the study of a defect (r²SCAN, against HSE06's band edges) run on NaB3 [P4/mbm], In on Na's site finished: formation energy of the defect with the Fermi level at mid-gap, under growth conditions that favour it = 3.01 eV, formation energy of the defect on its preferred site (Fermi level at midgap, most favourable chemical potentials) = 3.01 eV
the study of a defect (r²SCAN, against HSE06's band edges) run on Cd5ZnO6 [C2/m], interstitial Ga finished: formation energy of the defect with the Fermi level at mid-gap, under growth conditions that favour it = -0.55 eV, midgap interstitial formation energy E_form relative to the elemental phase = -2.18 eV
the study of a defect (r²SCAN, against HSE06's band edges) run on rhombohedral GaAlSbAs [R3m], Cl_{i} defect finished: formation energy of the defect with the Fermi level at mid-gap, under growth conditions that favour it = 2.93 eV, midgap interstitial formation energy E_form relative to the elemental phase = 0.83 eV
the study of a defect (r²SCAN, against HSE06's band edges) run on zinc silicate-IV, Mn_{Si} defect finished: formation energy of the defect with the Fermi level at mid-gap, under growth conditions that favour it = 1.81 eV
the study of a defect (r²SCAN+rVV10, against HSE06's band edges) run on monoclinic AgHg2InS4 [Cm], Ag_{In} defect finished: formation energy of the defect with the Fermi level at mid-gap, under growth conditions that favour it = 0.96 eV
the study of a defect (r²SCAN+rVV10, against HSE06's band edges) run on Hg2CdTe2S [Cmc21], interstitial F finished: formation energy of the defect with the Fermi level at mid-gap, under growth conditions that favour it = 1.07 eV, midgap interstitial formation energy E_form relative to the elemental phase = -2.02 eV
the study of a defect (r²SCAN, against HSE06's band edges) run on CuAu-type In0.5Ga0.5P, Ni_{Ga} defect finished: formation energy of the defect with the Fermi level at mid-gap, under growth conditions that favour it = 1.37 eV
the study of a defect (r²SCAN, against HSE06's band edges) run on Pb5Zr4TiO15 [Cm], Y on Zr's site finished: formation energy of the defect with the Fermi level at mid-gap, under growth conditions that favour it = 0.51 eV
the study of a defect (r²SCAN, against HSE06's band edges) run on tetragonal Zr2TiO6 [P42/mnm], Mn_{Zr} defect finished: formation energy of the defect with the Fermi level at mid-gap, under growth conditions that favour it = 0.42 eV
the study of a defect (r²SCAN, against HSE06's band edges) run on ilmenite-type CuVO3 [R-3], Y_{V} defect finished: formation energy of the defect with the Fermi level at mid-gap, under growth conditions that favour it = 3.18 eV
the study of a defect (r²SCAN, against HSE06's band edges) run on LTA-type zeolite silica, N_{O} defect finished: formation energy of the defect with the Fermi level at mid-gap, under growth conditions that favour it = 2.53 eV
the study of a defect (r²SCAN, against HSE06's band edges) run on Cu2CdGeTeS3 [Cm], Fe on Ge's site finished: formation energy of the defect with the Fermi level at mid-gap, under growth conditions that favour it = 0.76 eV, formation energy of the defect on its preferred site (Fermi level at midgap, most favourable chemical potentials) = 0.76 eV
the study of a defect (r²SCAN, against HSE06's band edges) run on monoclinic beryllium diphosphide [C2/c], C_{P} defect finished: formation energy of the defect with the Fermi level at mid-gap, under growth conditions that favour it = 1.66 eV
the study of a defect (r²SCAN+rVV10, against HSE06's band edges, with one trapped carrier's self-interaction removed) run on monoclinic arsenic(III) oxide [P21], F_{i} defect finished: formation energy of the defect with the Fermi level at mid-gap, under growth conditions that favour it = 0.26 eV, midgap interstitial formation energy E_form relative to the elemental phase = -2.40 eV
the study of a defect (r²SCAN, against HSE06's band edges) run on ZnO [F-43m], Au on Zn's site finished: formation energy of the defect with the Fermi level at mid-gap, under growth conditions that favour it = 2.84 eV
the study of a defect (r²SCAN+rVV10, against HSE06's band edges) run on monoclinic BaBi2O4 [C2/m], C_{i} defect finished: formation energy of the defect with the Fermi level at mid-gap, under growth conditions that favour it = 2.68 eV, midgap interstitial formation energy E_form relative to the elemental phase = 1.12 eV
the study of a defect (r²SCAN, against HSE06's band edges) run on sinoite (disilicon dinitride oxide), F_{i} defect finished: formation energy of the defect with the Fermi level at mid-gap, under growth conditions that favour it = 1.83 eV, midgap interstitial formation energy E_form relative to the elemental phase = -2.00 eV
the study of a defect (r²SCAN, against HSE06's band edges) run on MgGeP2 [I-42d], Ag on Mg's site finished: formation energy of the defect with the Fermi level at mid-gap, under growth conditions that favour it = 0.66 eV
the study of a defect (r²SCAN, against HSE06's band edges, with one trapped carrier's self-interaction removed) run on ZrTiO4 [P21212], interstitial H finished: formation energy of the defect with the Fermi level at mid-gap, under growth conditions that favour it = -0.24 eV
the study of a defect (r²SCAN+rVV10, against HSE06's band edges) run on Rb6CdO4 [P63mc], N on O's site finished: formation energy of the defect with the Fermi level at mid-gap, under growth conditions that favour it = 2.60 eV
the study of a defect (r²SCAN, against HSE06's band edges) run on monoclinic aluminum niobate, Cu_{Al} defect finished: formation energy of the defect with the Fermi level at mid-gap, under growth conditions that favour it = 1.19 eV
the study of a defect (r²SCAN, against HSE06's band edges) run on tetragonal Ba7SrTi8O24 [I4mm], Na_{i} defect finished: formation energy of the defect with the Fermi level at mid-gap, under growth conditions that favour it = 0.98 eV, midgap interstitial formation energy E_form relative to the elemental phase = 0.98 eV
the study of a defect (r²SCAN, against HSE06's band edges) run on AgHg2BS4 [Pmn21], Na on Hg's site finished: formation energy of the defect with the Fermi level at mid-gap, under growth conditions that favour it = 0.70 eV
the study of a defect (r²SCAN, against HSE06's band edges) run on tetragonal magnesium indium oxide [P4122], Mn_{Mg} defect finished: formation energy of the defect with the Fermi level at mid-gap, under growth conditions that favour it = -1.87 eV
the study of a defect (r²SCAN, against HSE06's band edges) run on triclinic ordered Ga0.5Al1.5O3 [P-1], In_{i} defect finished: formation energy of the defect with the Fermi level at mid-gap, under growth conditions that favour it = 6.32 eV, midgap interstitial formation energy E_form relative to the elemental phase = 6.32 eV
the study of a defect (r²SCAN, against HSE06's band edges) run on sillenite-type Bi12GeO20, Ni_{i} defect finished: formation energy of the defect with the Fermi level at mid-gap, under growth conditions that favour it = 1.31 eV, interstitial incorporation energy of nickel from its elemental phase, with the Fermi level at the centre of the band gap = 1.15 eV
the study of a defect (r²SCAN+rVV10, against HSE06's band edges) run on AlS [R3m], interstitial Ag finished: formation energy of the defect with the Fermi level at mid-gap, under growth conditions that favour it = 1.24 eV, midgap interstitial formation energy E_form relative to the elemental phase = 1.15 eV
the study of a defect (r²SCAN, against HSE06's band edges) run on Cu2ZnSiTe2Se2 [C2], Cr on Si's site finished: formation energy of the defect with the Fermi level at mid-gap, under growth conditions that favour it = 0.91 eV
the study of a defect (r²SCAN, against HSE06's band edges) run on tetragonal ordered BeTe0.75Se0.25 [P-4m2], Pb_{Se} defect finished: formation energy of the defect with the Fermi level at mid-gap, under growth conditions that favour it = 2.45 eV
the study of a defect (r²SCAN, against HSE06's band edges, with one trapped carrier's self-interaction removed) run on InS [Pnnm], Zn on In's site finished: formation energy of the defect with the Fermi level at mid-gap, under growth conditions that favour it = 1.12 eV
the study of a defect (r²SCAN, against HSE06's band edges) run on orthorhombic zirconium(IV) nitride, Li_{i} defect finished: formation energy of the defect with the Fermi level at mid-gap, under growth conditions that favour it = 1.31 eV, midgap interstitial formation energy E_form relative to the elemental phase = -0.29 eV
the study of a defect (r²SCAN, against HSE06's band edges) run on orthorhombic Cu2MgSiS4 [Pmn21], Co_{i} defect finished: formation energy of the defect with the Fermi level at mid-gap, under growth conditions that favour it = 2.60 eV, midgap interstitial formation energy E_form relative to the elemental phase = 2.38 eV